B2 cobalt monoaluminide in Pm-3m, no. 221, Fe(Al) center, site fraction 1/16 by MS-PBEl => electronic density of states near the Fermi level (within about 0.4 eV) 0.383 states/eV per atom, spin polarization near the Fermi level 43.33 %, net spin magnetisation per cell 6.513 μB, largest local magnetic moment (spin contribution) 2.944 μB
PtNi2B in Cmcm, no. 63, (001) surface plane, slab thickness = 10.5 Å by LDA (remark: doubtful: it includes the strain energy of another functional's geometry) => surface energy 2.57 J/m²
Pt2Ag3 in P42/m, (110) surface, 8.9 Å film by r2SCAN => ⟨dNN⟩ 2.720 angstrom, vertical distance between the film's topmost and bottommost nuclei 7.833 angstrom, closest atom–atom distance 2.629 angstrom
Hf3Au2CuAl3 in P-62m, no. 189 by HISS => electronic density of states near the Fermi level (within about 0.2 eV) 0.235 states/eV per atom
Sc6IrSb2 in P-62m, no. 189, (10-10) surface plane, slab thickness = 19.8 Å by HSE06 => calculated band gap 0.00 eV
ordered Cd0.75Zn0.25S0.75Te0.25 in P1, no. 1, Vac(Te)⁰ center (next to 2 Cd and 2 Zn), 32-atom cell, chemical potentials of the pure elements by PBEsol => formation energy 2.40 eV
AuSn5P4 in I4/mmm, no. 139, (001) surface plane, slab thickness = 13.8 Å by PBEsol => electronic density of states near the Fermi level (within about 0.2 eV) 0.385 states/eV per atom
ordered Zn0.8Cd0.2S0.6Se0.4 in Immm, no. 71 by r2SCAN => average distance from Zn to its 6 nearest neighbors 2.616 angstrom
Nb4InC2Se in P-6m2, no. 187 by optB86b-vdW => electronic density of states near the Fermi level (within about 0.4 eV) 0.460 states/eV per atom
Heusler TiCu2Al, Ga(Al) center, site fraction 1/8 by r²SCAN+SOC => electronic density of states near the Fermi level (within about 0.4 eV) 0.421 states/eV per atom
VW4Si3 in I4/mcm, (101) surface, 4.3 Å film by r2SCAN => WF 4.57 eV
ordered Ta0.5Nb1.5C in Pmn21, no. 31, Vac(C)⁰ center (next to 4 Nb and 2 Ta), 24-atom cell, chemical potentials of the pure elements by r2SCAN => formation energy 3.36 eV
Sc3Pt2Sn3 in P-62m, no. 189, (10-10) surface plane, slab thickness = 6.4 Å by HSE06 => WF 3.91 eV
ZrNb2MoS8 in P3m1, no. 156, Bi(Nb) center (site 1 of 2), site fraction 1/6 by SevenNet-l3i5 (machine-learned potential) (remark: doubtful: it includes the strain energy of another functional's geometry) => substitutional energy 3.94 eV
RbNiBr3 in P63/mmc by DD-PBE0 (remark: not the ground state) => calculated widest band gap in the vicinity of the Fermi level 3.758 eV, calculated gap between the highest occupied and lowest unoccupied levels 3.758 eV, largest local magnetic moment (spin contribution) 1.592 μB
MgTa3Fe8 in P3m1, no. 156, Vac(Ta)⁰ center (next to 12 Fe, 3 Mg and 1 Ta), 36-atom simulation cell by PBEsol => electronic density of states near the Fermi level (within about 0.4 eV) 1.213 states/eV per atom, spin polarization near the Fermi level -4.72 %, largest local magnetic moment (spin contribution) 1.064 μB
Cd5HgSe4Te2 in Cm, no. 8, Bi(Te) center (next to 3 Cd and 1 Hg), site fraction 1/6 by PBEsol (remark: doubtful) => substitutional energy 1.62 eV
MgPtPd4 in Cmmm, no. 65, (010) surface plane, slab thickness = 5.8 Å by PBEsol => electronic density of states near the Fermi level (within about 0.2 eV) 1.192 states/eV per atom
BaCuGa3 in I4mm, no. 107 by r2SCAN => electronic density of states near the Fermi level (within about 0.4 eV) 0.408 states/eV per atom
Ca5Ir3S9O3 in P-62m, no. 189 by PBEsol => C44 36.11 GPa, highest Γ-point phonon frequency of the simulation cell 492.5 1/cm, largest local magnetic moment (spin contribution) 0.059 μB
FeNiB2 in P21/m, no. 11, (010) surface plane, slab thickness = 4.5 Å by r2SCAN => net magnetization 0.40 μB per atom
TlCu2InCl6 in R-3, no. 148, He(i)⁰ center, 40-atom cell, chemical potentials of the pure elements by MACE-MPA-0 (machine-learned potential) => formation energy 0.00 eV
MnP-type RhSb, (001) surface plane, slab thickness = 12.6 Å by HSEsol => electronic density of states near the Fermi level (within about 0.2 eV) 0.289 states/eV per atom
ordered Cd0.5Hg0.5S0.25Se0.75 in P3m1, no. 156 by Stillinger-Weber (force field) => K0 56 GPa